{"formula": "CaIr2In2", "sg": "P21/m", "xc": "PBEsol", "density of states within about 0.2 eV of the Fermi level [states/eV per atom]": 0.475, "energy relative to the Fmmm structure [meV/atom]": 44.89}
{"formula": "CuAg₂SiO₄", "sg": "I4̄", "xc": "r2SCAN", "density [g/cm³]": 5.985, "mean distance to the nearest neighbour [Å]": 1.856, "lattice constant a [Å]": 4.888, "lattice constant c [Å]": 8.623, "mean distance from the Cu site to its 4 nearest neighbours [Å]": 1.970}
{"formula": "Al₂CuNiRu₂", "sg": "P4mm", "xc": "r2SCAN", "volume [Å³ per atom]": 12.6}
{"formula": "Te2Se", "sg": "P63mc", "case": "+3% uniaxial strain along [0001], other dimensions held", "xc": "HSE06+D3", "remark": "doubtful", "hole mass (harmonic mean over directions) [m_e]": 0.417}
{"formula": "Sn₂Ru₃Nb₂", "sg": "R3m", "xc": "PBEsol+DMFT", "largest lasting moment of a d shell in the paramagnet [μB]": 0.058, "largest instantaneous moment of a d shell [μB]": 1.702}
{"formula": "Ba₃GeO", "sg": "Pm3̄m", "xc": "HSE06", "shear modulus (Hill average) [GPa]": 28.25, "Young's modulus (Hill average) [GPa]": 68.95, "elastic constant C11 [GPa]": 80.25, "elastic constant C12 [GPa]": 21.54, "elastic constant C44 [GPa]": 27.53, "Poisson's ratio (Hill average)": 0.221}
{"formula": "HfZr2Pt4Ge4", "sg": "Immm", "xc": "LDA", "remark": "doubtful: it includes the strain energy of another functional's geometry", "energy of formation [eV per atom]": -0.81}
{"formula": "Cu3AuSn6", "sg": "R-3m", "case": "-2% uniaxial strain along [0001]", "xc": "HSE06", "volume [Å³ per atom]": 21.6}
{"formula": "Mg2Pb5S5Se2", "sg": "Cm", "xc": "PBEsol", "energy of formation [eV per atom]": -0.76}
{"formula": "C₁₄H₈Fe₂N₆O₄S₄", "sg": "P1̄", "case": "at 2 GPa", "xc": "HSE06+D3", "computed band gap [eV]": 2.93}
{"formula": "CuCNSe", "sg": "P6₃mc", "case": "at the lattice parameters of CuCNS", "xc": "SCAN+rVV10", "median energy of the optical transitions [eV]": 5.412}
{"formula": "Mo₂TaS₄", "sg": "C2/m", "xc": "SCAN", "remark": "doubtful: it includes the strain energy of another functional's geometry", "energy of formation [eV per atom]": -0.79}